CsTaF6 (cesium tantalum fluoride) (P63mc) by PBE → mean atomic volume 38.3 Å³ per atom